DFT results

1. orthorhombic MgZnSe2 (No. 39): r²SCAN heat of formation -1.15 eV atom⁻¹
2. WMn4Al (F-43m): vdW-DF-cx heat of formation -0.14 eV atom⁻¹
3. Zr2GaB (R-3m): HSE heat of formation -0.55 eV atom⁻¹
4. trigonal Zr3SSe3Te2 (No. 156): MS-B86bl (remark: doubtful: it includes the strain energy of another functional's geometry) heat of formation -1.22 eV atom⁻¹
5. trigonal Ge3Si2C (No. 156): r2SCAN+rVV10 (remark: doubtful: it includes the strain energy of another functional's geometry) heat of formation 0.39 eV atom⁻¹
6. Cd4HgO5 (C2/m): OFR2 (remark: doubtful: it includes the strain energy of another functional's geometry) heat of formation -0.97 eV atom⁻¹
7. Ni3In2Se2 shandite: rev-vdW-DF2 heat of formation -0.33 eV atom⁻¹
8. orthorhombic ZrV2C (No. 63): MACE-MPA-0 (machine-learned potential) heat of formation -0.29 eV atom⁻¹